First-principles data

| Compound | Symmetry | System | Functional | Remark | Result |
|---|---|---|---|---|---|
| low quartz (silicon dioxide) | - | carbon–copper defect pair (C_Si–Cu_i), charge 0, C1 symmetry, local vibrational mode: the highest of 3, mainly a stretch of O-C | RPBE at r²SCAN's lattice | its lab check passed, but had no case like this | harmonic frequency ω 1374 1/cm |
| wurtzite GaN | P63mc | P on N's site next to interstitial N, charge +1, C1 symmetry, local vibrational mode: the 2nd highest of 6 found about its light atoms | PBEsol at r²SCAN's lattice | may lie within the host's longitudinal optical band | harmonic frequency ω 737 1/cm |
| zinc-blende AlAs | F-43m | O on As's site, charge +1, C3v symmetry, local vibrational mode: the highest of 5, 2-fold degenerate | RPBE at r²SCAN's lattice | the structure may be metastable in r2SCAN | harmonic mode frequency ω (64-site supercell, Brillouin zone sampled at one point) 448 1/cm |
| clean Si(001)-2×1 | - | band of the wag of GeH2 bonded to Ge (mixed with the rock of GeH2 bonded to Ge; the lower in wavenumber of 2 such; one mode per cell) at the reacting site after the step Ge2H6(g) → Ge2H5* + H* (at the two atoms of one dimer (bare Si and bare Ge)), 2.4 nm² cell | GGA-PBEsol | the product may have lower forms | harmonic frequency ω 469 1/cm |
| monoclinic zirconium dioxide | - | silicon–silicon defect pair (Si_Zr–Si_Zr), charge 0, C1 symmetry, local vibrational mode: the 2nd highest of 3 | PBEsol at r²SCAN's lattice | its lab check passed, but had no case like this | harmonic mode frequency ω (72-site supercell, Brillouin zone sampled at one point) 869 1/cm |
| uncovered (111) face of iridium | - | band of the up-and-down vibration of H bonded to three Ir (mixed with the in-plane vibration of H bonded to three Ir; 2 modes per cell) at the reacting site after the step SiH3* → SiH2* + H* (earlier: SiH4 dissociates at its bond to H), 1.0 nm² per periodic cell | GGA-PBEsol | such values missed their lab check in r2SCAN+rVV10; one H had left the Si atom beforehand, which the equation doesn't show; the product may have lower forms | harmonic band position averaged over modes with intensities as weights 1333 1/cm |
| uncovered (110) face of molybdenum | - | band of the C-C stretch of CH3 bonded to C (mixed with the rock of CH2 bonded to C and Ru; the higher in wavenumber of 2 such; one mode per cell) at the reacting site after the step Ru(dmbd)(CO)3 → Ru(dmbd)(CO)2* + CO* (dmbd = 2,3-dimethylbutadiene), 1.1 nm² per periodic cell | GGA-PBEsol | such values missed their lab check in r2SCAN+rVV10; the product may have lower forms | harmonic frequency ω 895 1/cm |
| hafnon (hafnium orthosilicate) | - | phosphorus–phosphorus defect pair (P_Si–P_Si), charge 0, C1 symmetry, local vibrational mode: the only one | HSE06 at r²SCAN's lattice | its lab check passed, but had no case like this; the structure may be metastable in r2SCAN; may lie within the host's longitudinal optical band | harmonic frequency ω 1155 1/cm |
| β-Si3N4(0001) (NH2: 6.0 nm⁻², NH: 6.0 nm⁻²) | - | band of the N-H stretch of hydrogen-bonded NH2 bonded to Hf and Si (the lower in wavenumber of 2 such; one mode per cell) at the reacting site before the step N-HfCl2(NH2)* + NH3 → N-HfCl(NH2)2* + HCl (earlier: HfCl4 binds at N-H and loses Cl as HCl, then NH3 replaces the grafted group's Cl with NH2, releasing HCl), 1.5 nm² per periodic cell | GGA-PBEsol | such values missed their lab check in r2SCAN+rVV10 | harmonic frequency ω 3000 1/cm |
| zinc-blende ZnS(110) with 1 ML of H2S (one per surface Zn), one-third dissociated into SH and H | - | band of the S-H stretch of hydrogen-bonded SH2 bonded to Zn (the higher in wavenumber of 2 such; one mode per cell) at the reacting site after the step S-H* + SiMe3(NMe2) → S-SiMe3* + HNMe2, 1.2 nm² per periodic cell | rev-vdW-DF2 | the product may have lower forms | harmonic frequency ω 2024 1/cm |
| hydroxylated α-Al2O3(0001), with 15.3 bridging OH per nm² | - | band of the bend of CH bonded to two C and Ru (mixed with the wag of CH2 bonded to two C; the 3rd highest in wavenumber of 7 such; one mode per cell) at the reacting site after the step Ru(chd)(CO)3 → Ru(chd)(CO)2* + CO (chd = 1,3-cyclohexadiene), 1.4 nm² cell | GGA-PBEsol | such values missed their lab check in r2SCAN+rVV10; the product may have lower forms | harmonic frequency ω 1131 1/cm |
| HZO | Pc | aluminum–nitrogen defect pair (Al_Zr–N_O), polar orthorhombic phase, Hf and Zr in alternate (001) planes, charge +1, at a 3-fold site of O, C1 symmetry, local vibrational mode: the only one, mainly a stretch of O-N | PBEsol at r²SCAN's lattice | its lab check passed, but had no case like this | harmonic frequency ω 942 1/cm |
| 2H-MoS2 | P63/mmc | N on S's site next to Nb on Mo's site, 2H polytype, at the measured lattice, charge -1, Cs symmetry, local vibrational mode: the 2nd highest of 4 | r²SCAN | - | harmonic frequency ω 576 1/cm; harmonic LVM frequency (defect nitrogen as ¹⁵N instead of ¹⁴N) 558 1/cm |
| uncovered (110) face of tungsten | - | band of the C-H stretch of CH bonded to two C and W (the highest in wavenumber of 3 such; 2 modes per cell) at the reacting site after the step aniline → NHPh* + H* (aniline dissociates at a bond to H), 1.1 nm² per periodic cell | rev-vdW-DF2 | such values missed their lab check in r2SCAN+rVV10; the product may have lower forms | harmonic band position averaged over modes with intensities as weights 3070 1/cm |
| zinc-blende SiGe | - | boron–oxygen defect pair (B_Ge–O_i), an ordered alloy, charge -1, Cs symmetry, local vibrational mode: the 11th highest of 11, in a phonon gap | r²SCAN | its lab check passed, but had no case like this | harmonic frequency ω 281 1/cm; harmonic wavenumber after ¹⁶O → ¹⁸O isotopic substitution of the defect's oxygen 279 1/cm; harmonic local-mode frequency with boron-10 substituted for the defect's boron-11 atom 283 1/cm; harmonic frequency with one ²⁸Si atom 1.59 Å from the defect's O replaced by ³⁰Si 279 1/cm |
| alpha-quartz germania | - | silicon–silicon defect pair (Si_Ge–Si_Ge), charge 0, C1 symmetry, local vibrational mode: the 3rd highest of 16 | PBEsol at r²SCAN's lattice | its lab check passed, but had no case like this; may lie within the host's longitudinal optical band | harmonic frequency ω 1003 1/cm |